Computed values

crystal  space group  functional  density-of-states mass of conduction electrons [m_0]  electron effective density of states (Nc) at 300 K [per cm³]  spacing of the two lowest CBs [eV]  valence-band hole effective mass [m_0]  effective mass of holes within the layers [m_0]  DOS effective mass m*_DOS (holes) [m_0]
C4H6N2O7SSr  P-1  r2SCAN+rVV10  17  1.8e+21  0.05  3.7  2.5  4.9